Computed values

Within r²SCAN, Cl substituting for Si at the coincidence interface of B20 CoSi(001) with Ru(0001) (substituting for Si 1.6 Å from the interface plane, one solute atom per 0.96 nm², matched at 5:15 surface cells, rotated by 11.6°, Ru strained by 2.5% and -1.4%) (remark: not checked against measurements; an idealized interface, with no sites tried inside the Ru; r2SCAN probably overstates its magnetism; may not be fully relaxed; the host has moments that may be an artifact; the interface was relaxed in a higher electronic state) is found to have a segregation energy from a substitutional site in bulk CoSi (negative if bound) of -1.60 eV.
Within r²SCAN, Ti replacing Co at the commensurate interface of B20 CoSi(001) with O-terminated α-quartz SiO₂(0001) (substituting on the most open Co site, one solute atom per 1.54 nm², matched at 8:7 surface cells, rotated by 0°, SiO2 strained by 2.9% and 1.8%) (remark: not checked against measurements; an idealized interface, with no sites tried inside the SiO2; the partner has distorted; r2SCAN probably overstates its magnetism; the host has moments that may be an artifact; the interface was relaxed in a higher electronic state) is found to have a segregation energy from a substitutional site in bulk CoSi (negative if bound) of -2.47 eV.